Calculated properties

The (010) facet of SrRhBi (P2_1/m, #11) (4.5 Å thin film) was studied in HSE06, where its calculated E_gap equals 0.00 eV.
The (100) facet of Cu2MnSiS4 (I-42m, #121) (10.6 Å thin film) was studied in WC, where its net magnetic moment μ equals 0.62 μB per atom.
Within LDA, Sc substituting for Cr (12-fold site) in Cr (Pm-3n) (1 in 32) (remark: doubtful: it includes the strain energy of another functional's geometry) is found to have a ΔE_sub of 2.22 eV.
A nitrogen dopant on a phosphorus site in Mg2Sn2PAs3 (C2, #5) (sublattice concentration 1/4) was studied in PBEsol, where its ΔE_sub equals 0.47 eV.
Within PBEsol, Ti5Se2S2 (C2/m, #12) is found to have a cell volume per atom of 16.6 A^3/atom.
Within v2-sregTM, V5Ni (Cmmm) is found to have a calculated E_gap of 0.00 eV.
Within r2SCAN+rVV10, a neutral yttrium-on-zinc antisite defect in Y4ZnN3 (P6_3/mmc, #194) (supercell of 48 atoms) is found to have a DOS within ~0.4 eV of EF of 0.417 states/eV per atom.
Within HSE06, a (110) film of CaMgYZn (about 10 Å thick, with Ba for the outermost Ca) is found to have a calculated E_gap of 0.00 eV.
Within r2SCAN, a neutral vacant oxygen site in BaRhBiO6 (P312, #149) (supercell of 27 atoms) is found to have a total spin magnetic moment of the cell of 4 Bohr magnetons and a largest atomic spin magnetic moment of 0.797 Bohr magnetons.
Within LDA, a lead dopant on an aluminum site (site 2 of 2) in InAl4Te7 (Pmn2_1, #31) (sublattice concentration 1/16) is found to have a calculated largest spacing between adjacent energy levels near the Fermi level of 0.432 eV and a calculated electronic gap between occupied and empty levels of 0.000 eV.
Y3Te2S2 (C2/m, #12) was studied in HSE06, where its DOS within ~0.2 eV of EF equals 0.229 states/eV per atom.
Within r2SCAN, the (110) facet of Lu2Zr2O7 (C2/m, #12) (5.4 Å thin film) is found to have a surface formation energy of 1.27 J/m2.
Within optB88-vdW, the (010) surface of Mg2Y3Au3Zn (Amm2) (13.0 Å film) is found to have a calculated E_gap of 0.00 eV.
Within PBEsol, the (010) facet of CsSnSb (C2/m, #12) (8.9 Å thin film) is found to have a CBM depth below vacuum of 3.24 eV.
Within LDA, a carbon dopant on a nitrogen site (next to 2 Al, 1 Ga and 1 In) in InGaAl3N5 (Cm, #8) (sublattice concentration 1/15) (remark: doubtful: it includes the strain energy of another functional's geometry) is found to have a ΔE_sub of 4.79 eV.
In the lab, undoped NbO2 (I41/a) shows a band gap of 0.88 eV. Within HSE06, a neutral H interstitial in α-NbO2 (I41/a) (48-atom cell) (remark: doubtful: the run may have ended in a false, metastable or unconverged electronic or spin state) is found to have a calculated largest spacing between adjacent energy levels near the Fermi level of 0.870 eV and a calculated electronic gap between occupied and empty levels of 0.000 eV.
Within TM, the (100) facet of HfSnSe2Te2 (C2/m, #12) (12.5 Å thin film) is found to have a DOS within ~0.2 eV of EF of 0.337 states/eV per atom.
Within HSE06, a thin film exposing the (001) face of thorium mononitride (≈13 Å thick, Th → Sc substitution at the outermost Th sites) is found to have a workfunction of 2.44 eV.
Within r2SCAN+rVV10+SOC, a tungsten dopant on a niobium site in NbB3 (C2/c, #15) (x_W = 25%) is found to have a DOS within ~0.4 eV of EF of 0.245 states/eV per atom.
A silicon dopant on a germanium site in Sc4Ge3 (I-43d, #220) (sublattice concentration 1/12) was studied in PBEsol, where its ΔE_sub equals 0.29 eV.
The (101) facet of NbAu2Zn3 (P4/mmm, #123) (11.1 Å thin film) was studied in r2SCAN, where its surface formation energy equals 1.30 J/m2.
Within WC, Hg6SeTe5 (P2, #3) is found to have a calculated largest spacing between adjacent energy levels near the Fermi level of 0.859 eV and a calculated electronic gap between occupied and empty levels of 0.859 eV.
The (001) facet of Ru4Ni3 (C2/m, #12) (22.8 Å thin film) was studied in PBEsol, where its surface formation energy equals 2.89 J/m2.
A neutral Si vacancy (site 2 of 6) in SnSi6 (C2/m) (42-atom cell, Sn-rich) was studied in MACE-MPA-0 (machine-learned potential), where its defect formation enthalpy ΔHf equals 2.19 eV.
Within HSE06, the (001) facet of TlFeBr3 (Pnma, #62) (7.5 Å thin film) is found to have a surface formation energy of 0.08 J/m2.
Within r2SCAN, Y2Pt4NiAl3 (P-4m2, #115) is found to have a unit-cell parameter a of 4.053 angstrom and a lattice constant c of 10.80 angstrom.
Li substituting for Cd in CdAs2 (I4122) (1 in 8) was studied in LAK (remark: doubtful: it includes the strain energy of another functional's geometry), where its ΔE_sub equals 0.09 eV.
CaAgCu4 (I-4m2, #119) was studied in r2SCAN, where its bulk modulus K equals 100 GPa.
Within BEEF-vdW, the (100) facet of Ti2NbGe2 (P4/mbm, #127) (10.2 Å thin film) is found to have a DOS within ~0.2 eV of EF of 0.900 states/eV per atom.
Within HSE06, SrPb4S5 (Immm, #71) is found to have a formation energy per atom of -0.90 eV per atom.
Within MS1, the (010) facet of ordered Hg0.5Zn0.5S (Pmn2_1, #31) (8.0 Å thin film) is found to have an ionisation energy of 5.82 eV.
Within PBEsol, the (100) facet of RuRh2Pt (I4/mmm, #139) (3.8 Å thin film) is found to have a DOS within ~0.2 eV of EF of 1.907 states/eV per atom.